Computed values

Q: What does PBEsol+SOC give for a neutral hydrogen interstitial (H_i) in monoclinic H3CuZnO3Cl [P2_1/m, No. 11] (36-site supercell)?
A: The total spin magnetic moment of the cell is 2.99 μB, the highest spin moment of any atom is 0.575 μB and the maximum on-site orbital magnetic moment (absolute value) is 0.052 μB.

Task: estimate the r2SCAN result for B on the Zn site in Ba2O3Zn [C2/c, #15] (1 in 4).
Answer: total spin magnetic moment of the cell 0.997 μB and highest spin moment of any atom 0.073 μB

Q: What does r2SCAN+rVV10 give for As substituting for Ge in ilmenite-type MgGeO3 [R-3] (1 in 8)?
A: The total spin magnetic moment of the cell is 1 μB and the highest spin moment of any atom is 0.265 μB.

Q: What does optB86b-vdW give for Sb substituting for S (site 1 of 3) in orpiment (As2S3) [P21/c] (1 in 24)?
A: The total spin magnetic moment of the cell is 1 μB and the highest spin moment of any atom is 0.271 μB.

Task: estimate the vdW-DF-cx result for a rhodium-for-osmium substitution (RhOs) in rhombohedral Li4OsH6 [R-3c, No. 167] (substituted fraction x = 1/4) (remark: doubtful).
Answer: total spin magnetic moment of the cell 0.379 μB and highest spin moment of any atom 0.107 μB

Task: estimate the r2SCAN result for a lithium-for-magnesium substitution (LiMg) in rhombohedral MgLa2MnO6 [R-3, No. 148] (substituted fraction x = 1/4).
Answer: total spin magnetic moment of the cell 11 μB and highest spin moment of any atom 2.528 μB

Q: What does PBEsol give for a mercury-for-silver substitution (HgAg) in monoclinic AgH3NBr [P2_1/m, No. 11] (substituted fraction x = 1/8)?
A: The total spin magnetic moment of the cell is 1 μB and the highest spin moment of any atom is 0.205 μB.

Q: What does HSE06 give for a neutral indium interstitial (In_i) in rhombohedral CuIn4MnSe8 [R3m, No. 160] (28-site supercell)?
A: The total spin magnetic moment of the cell is 9.527 μB and the highest spin moment of any atom is 4.473 μB.